crystal	system	method	remark	result
pristine (0001) facet of α-phase Al$_{2}$O$_{3}$	C atom (bonded to H and 3 F) of intact adsorbed CHF3, coverage 0.73 × 10¹⁴ cm⁻²	HSE06 ΔSCF on r2SCAN+rVV10 geometries	its lab check passed, but had no case like this; less sure, as electrons probably drifted into a level that the hole pulls down	carbon 1s ionisation energy referred to the adsorbate-free surface's vacuum level after calibration against a single measured line 298.49 eV
amorphous SiO$_{2}$ with 4.1 OH groups/nm²	C atom (in a molecule with no bond to the surface; bonded to 3 H and Hf) of intact adsorbed Hf(MeCp)2Me(OMe), coverage 0.69 × 10¹⁴ cm⁻²	PBEsol ΔSCF on r2SCAN+rVV10 geometries	its lab check passed, but had no case like this; one small patch, and a learned potential made the glass; the surface is metastable, as it has a lower form	carbon 1s ionisation energy referred to the adsorbate-free surface's vacuum level after calibration against a single measured line 288.65 eV
uncovered (0001) face of ruthenium	C atom (in C9H15Pt; bonded to 2 H and C, and to Ru of the surface) of the adsorbed product of the step Pt(MeCp)Me3 → C9H15Pt* + H* (Pt(MeCp)Me3 dissociates at a C-H bond of the ring's methyl), coverage 0.99 × 10¹⁴ cm⁻²	r2SCAN ΔSCF on r2SCAN+rVV10 geometries	its lab check passed, but had no case like this; the product may have lower forms	binding energy of the C 1s photoemission line (zero at the Fermi level, calibrated using one measured line) 283.70 eV
uncovered (110) face of molybdenum	C atom (in C4H10Al; bonded to 2 H, C and Al) of reacted AlEt3 (split into C4H10Al (on Mo) and C2H5 (on Mo)), coverage 0.89 × 10¹⁴ cm⁻²	RPBE ΔSCF on r2SCAN+rVV10 geometries	its lab check passed, but had no case like this; other products may be lower	binding energy of the C 1s photoemission line (zero at the Fermi level, calibrated using one measured line) 283.64 eV
clean m-HfO$_{2}$(-111)	C atom (bonded to 3 H and In; C-In 2.18 Å) of intact adsorbed InMe3, coverage 0.76 × 10¹⁴ cm⁻²	r2SCAN ΔSCF on r2SCAN+rVV10 geometries	its lab check passed, but had no case like this	carbon 1s ionisation energy referred to the adsorbate-free surface's vacuum level after calibration against a single measured line 288.73 eV
uncovered (111) face of rhodium	C atom (in C4H9S; bonded to 3 H and C) of reacted BuSH (split into C4H9S (on Rh) and H (on Rh)), coverage 1.01 × 10¹⁴ cm⁻²	RPBE ΔSCF on r2SCAN+rVV10 geometries	its lab check passed, but had no case like this; other products may be lower	binding energy of the C 1s photoemission line (zero at the Fermi level, calibrated using one measured line) 284.49 eV
Si(100)-(2×1), with one OH and one H on each dimer, and every OH on the same side of the row	C atom (in C6H10; bonded to 2 C, and to Si of the surface; one of 2 alike) of reacted 3-hexyne (inserted into a surface Si-Si bond), coverage 0.85 per nm²	HSE06 ΔSCF on r2SCAN+rVV10 geometries	other products may be lower	carbon 1s ionisation energy referred to the adsorbate-free surface's vacuum level after calibration against a single measured line 288.28 eV
amorphous InGaZnO4 with 6.9 OH per nm²	C atom (bonded to 2 H, O and C; one of 4 alike) of intact adsorbed Si(OEt)4, coverage 0.86 per nm²	HSE06 ΔSCF on r2SCAN+rVV10 geometries	its lab check passed, but had no case like this; one small patch, and a learned potential made the glass; the surface is metastable, as it has a lower form; partly dissociated, with a bond stretched by over 18%; a bond of the surface opens	carbon 1s ionisation energy referred to the adsorbate-free surface's vacuum level after calibration against a single measured line 291.03 eV
H/Si$_{0.5}$Ge$_{0.5}$(100)-(2×1) with two H per dimer, one on each atom	C atom (in C2H5; bonded to 2 H and C, and to Si of the surface) of reacted AlEt3 (split into C4H10Al (on Ge) and C2H5 (on Si)), coverage 0.82 × 10¹⁴ cm⁻²	PBEsol ΔSCF on r2SCAN+rVV10 geometries	its lab check passed, but had no case like this; one random arrangement of the alloy; other products may be lower	carbon 1s ionisation energy referred to the adsorbate-free surface's vacuum level after calibration against a single measured line 289.47 eV
β-Si3N4(0001) with 6.0 NH2 and 6.0 NH per nm²	C atom (bonded to 2 H, O and C; one of 4 alike) of intact adsorbed Hf(OEt)4, coverage 0.67 per nm²	r2SCAN ΔSCF on r2SCAN+rVV10 geometries	its lab check passed, but had no case like this	carbon 1s ionisation energy referred to the adsorbate-free surface's vacuum level after calibration against a single measured line 290.41 eV
RuAl(110) (clean surface)	C atom (bonded to H, N and 2 C; one of 2 alike) of intact adsorbed SiH3(NiPr2), coverage 1.00 × 10¹⁴ cm⁻²	PBEsol ΔSCF on r2SCAN+rVV10 geometries	its lab check passed, but had no case like this; at best metastable, as a reacted form is lower	binding energy of the C 1s photoemission line (zero at the Fermi level, calibrated using one measured line) 285.89 eV
bare hexagonal La$_{2}$O$_{3}$(0001) surface	C atom (in C2H3O2; bonded to 2 O and C, and to La of the surface) of reacted acetic acid (split into C2H3O2 (on La) and H (on O)), coverage 0.83 × 10¹⁴ cm⁻²	HSE06 ΔSCF on r2SCAN+rVV10 geometries	its lab check passed, but had no case like this; other products may be lower; a little less sure, as it converged slowly	carbon 1s ionisation energy referred to the adsorbate-free surface's vacuum level after calibration against a single measured line 293.48 eV